Simulation summary

Fe2PdNi6 (001) in C2/m, 21.4 Å thick film
functional: EAM (force field)
surface energy: 2.1 J/m²

K2Sn3Te5 (100) in C2/m, 6.8 Å thick film
functional: SevenNet-l3i5+D3(BJ) (machine-learned potential)
surface energy: 0.3 J/m²

La2RhSn4 in Amm2, (110) surface, 4.8 Å film
functional: HSE12s
remark: doubtful: it includes the strain energy of another functional's geometry
surface energy: 0.9 J/m²

Bi3GaO6 (001) in P21/c, 4.1 Å thick film
functional: SevenNet-l3i5 (machine-learned potential)
remark: doubtful: the cell's symmetry or starting geometry may have kept it from a lower structure
surface energy: 0.7 J/m²

BaN6 (010) in P21/m, 10.8 Å thick film
functional: LDA
remark: doubtful: it includes the strain energy of another functional's geometry
surface energy: 0.4 J/m²

AcZn2VN4 (100) in I-42m, 10.7 Å thick film
functional: SevenNet-0 (machine-learned potential)
surface energy: 0.9 J/m²

Fe4Co (001) in Fmmm, 9.9 Å thick film
functional: HSE06
remark: doubtful: it includes the strain energy of another functional's geometry
surface energy: 2.3 J/m²

NbAuAl (11-20) in P-6m2, 6.6 Å thick film
functional: HSE06
remark: doubtful: it includes the strain energy of another functional's geometry
surface energy: 1.9 J/m²

Pd5Se in C2/m, (100) surface, 7.7 Å film
functional: MACE-MPA-0 (machine-learned potential)
surface energy: 0.7 J/m²

GdPt2In (10-10) in P63/mmc, 3.9 Å thick film
functional: HISS
remark: doubtful: it includes the strain energy of another functional's geometry
surface energy: 1.7 J/m²

TaW2Mo2 (10-11) in R-3m, 11.2 Å thick film
functional: HSE06
remark: doubtful: it includes the strain energy of another functional's geometry
surface energy: 4.0 J/m²

cubic Rb3Bi (110), 9.5 Å thick film
functional: PBEsol
surface energy: 0.2 J/m²